DFT results

evGW0 from r²SCAN run on SnAs2O7 (P21/c) finished: least direct gap by evGW0 = 6.25 eV